First-principles data

We ran r2SCAN+rVV10 on the reaction Li* + F* + H2O(g) → Li(OH)* + HF(g) at a top Li atom (originally bonded to 5 F) on LiF(100) surface (1.18 nm² supercell) (remark: not checked against measurements) and found that its reaction energy of the ligand's uptake is 1.01 eV. When an O atom (neighbours Ga at 1.86 Å (which has 4 O), In at 2.12 Å (6 O), In at 2.30 Å (6 O), Zn at 2.39 Å (5 O)) in In-Ga-Zn oxide (amorphous, 2:3:1 metal atomic ratio) (quenched, defect-free, sample ID 4) is calculated with r2SCAN ΔSCF (remark: not checked against measurements; a learned potential made the glass), the core-level O 1s binding-energy shift (relative to its element's mean in the defect-free film) is -0.62 eV. When Ru on Zn's site in MgZn3Se4 (P-43m) (an ordered alloy) is calculated with hybrid DFT (HSE06), the zero phonon line (hole capture at charge -1) is 2.06 eV, the relaxation energy (hole capture at charge -1) is 0.20 eV, the mean phonon energy (hole capture at charge -1) is 29 meV, the lower bound on the Huang Rhys factor (hole capture at charge -1) is 6.9, the classical barrier to nonradiative capture (hole capture at charge -1) is 4.27 eV and the emission peak if radiative (hole capture at charge -1) is 1.86 eV. We ran DFT (r2SCAN) on Sc_{Si}–O_{C} in 4H-carborundum (4H polytype, +1 charge state, C site with 4 Si neighbors at 1.88–1.90 Å and Si site with 4 C neighbors at 1.88–1.89 Å) and found that its Bader charge of Si (one atom 2.3 Å from the defect's centre) is 2.76 e, its Bader charge of Si (mean over 2 atoms 2.4 Å from the defect's centre) is 2.77 e, its Bader charge of C (mean over 3 atoms 2.7 Å from the defect's centre) is -2.61 e, its Bader charge of C (one atom 2.8 Å from the defect's centre) is -2.70 e, its Bader charge of C (mean over 2 atoms 3.1 Å from the defect's centre) is -2.72 e and its Bader charge of C (mean over 2 atoms 3.2 Å from the defect's centre) is -2.73 e. We ran r2SCAN+rVV10 on (Y, Al) co-substituted perovskite BaTiO₃ (4 Y on Ba sites and 4 Al on Ti sites per 8 formula units) (1 SQS cell, stress = 0) (remark: not checked against measurements) and found that its energy relative to 0.5 perovskite BaTiO3 + 0.5 perovskite YAlO3 is 467.0 meV per formula unit. We ran rev-vdW-DF2 on SiCl₃N(CH₃)₂* on Si/Ti-terminated Ti₅Si₃(0001) (remark: this method missed its lab check; the program warned about an electronic state; some starts fell apart, so it may be short-lived) and found that its adsorption energy (negative if bound) is -1.10 eV and its formation energy (against CH4(g), NH3(g), SiH4(g), HCl(g) and H2(g)) is -2.19 eV. When the band of the symmetric Mo-C stretch of C bonded to three Mo, O and W (mixed with the skeletal bend at C bonded to three Mo, O and W; the higher in wavenumber of 2 such; one mode per cell) at the reacting site after the step W(CO)6 → W(CO)5* + CO* on uncovered (110) face of molybdenum (1.1 nm² surface cell) is calculated with r2SCAN+rVV10 (remark: such values missed their lab check in r2SCAN+rVV10; the product may have lower forms), the harmonic wavenumber is 547 cm-1. We ran HSE06 on r2SCAN+rVV10 geometries on AlN:Ca,Hf (8.33 and 8.33 cat%, respectively), layered hexagonal structure with the layers fixed flat (in-plane cell vectors of the wurtzite phase's (0001) plane scaled by +1% biaxial strain, one special quasi-random Al₄₀Ca₄Hf₄N₄₈ cell) (remark: not checked against measurements) and found that its energy relative to the wurtzite film is 297.4 meV per formula unit. We ran DFT (r2SCAN) on interstitial Sn in amorphous Ru₄₆W₂₈N₂₆ (relaxed from the largest voids, site-averaged) (remark: this method missed its lab check; a learned potential made the glass; other atoms move most in some hops; some hops don't start from their lowest state; some hops end in hardly any well; single hops understate the barrier to diffusion) and found that its barrier of the easiest single hop is 1.63 eV and its solution energy at the easiest hop's saddle (against bulk Sn) is 2.12 eV. We ran RPBE on r2SCAN geometries on platinum diffusion via vacancies in AuAl₂ (gold dialuminide) (Fm-3m) (starting from an Pt_Al–V_Al pair, whose minimum-energy arrangement puts Pt on the Au sublattice) (remark: the same calculation in r2SCAN missed its lab check) and found that its activation energy of diffusion at a fixed vacancy concentration is 0.55 eV. When an O vacancy near the interface of amorphous Al2O3 on ZnO(11-20) (1.7 Å into the amorphous Al2O3 from interface 1, total charge 0, reaction: the O vacancy + H2 → 2 H on its cations) is calculated with DFT (r2SCAN) (remark: one path at one site in one model; the products have a lower arrangement; not checked against measurements), the energy of the final state relative to the neutral site alone and H2 in the gas is -0.22 eV. We ran r2SCAN+rVV10 on a shorted capacitor of tetragonal (P4mm) PbZr0.5Ti0.5O3 (001) between O-ended IrO2(101) electrodes (11 cation planes thick, ending in PbO, ordered alloy, rutile IrO2 strained to fit the film, single domain, at the interface that the polarization points toward) (remark: not checked against measurements; the electrode is strained by up to 5.9%; an interface reacted) and found that its areal density of contacts from the film's Pb to the electrode's Ir is 7.3 per nm², its shortest length of contacts from the film's Pb to the electrode's Ir is 2.74 Å and its mean length of contacts from the film's Pb to the electrode's Ir is 3.08 Å. When the reaction O-H* + SiCl4 + NH3 → O-SiCl3* + NH3·HCl (first ligand exchange) on α-cristobalite SiO₂(101) surface with 4.9 single silanol groups/nm² (cell area 1.63 nm²) is calculated with r2SCAN+rVV10, the zero-point correction to the activation barrier (from the adsorbed state) is -0.04 eV, the zero-point correction to the transition-state energy (relative to the separated reactants) is 0.05 eV and the zero-point correction to the co-adsorption energy of both molecules before reaction is 0.10 eV. We ran LAK on r2SCAN geometries on an O atom (bonded to 2 Ga and 1 Zn; 3.14 Å from the defect) at interstitial H (charge +1; as a hydroxyl; nearest metals Ga at 2.5 Å, Ga at 2.6 Å, Ga at 2.6 Å, Ga at 2.7 Å and Ga at 3.3 Å) in amorphous GaZnO_x (Ga/Zn = 5/1) (remark: such values missed their lab check; a learned potential made the glass; includes a lasting rearrangement of the glass) and found that its quadrupole coupling C_Q of ¹⁷O is 3.35 MHz. We ran r2SCAN+rVV10 on initially bare α-Al2O3(0001), after replacing 2.9 O per nm² by 2 Br each (1.37 nm² cell) (remark: a rebuilt layer, which a real surface needn't reach) and found that its number of broken back bonds in the cell is 5. We ran DFT (r2SCAN) on gold diffusion via vacancies in Mo₂C (molybdenum hemicarbide) (Pbcn) (on the Mo site, paired with a V_Mo, axes a < c < b) (remark: this method missed its lab check) and found that its activation energy of diffusion at a fixed vacancy concentration is 2.33 eV.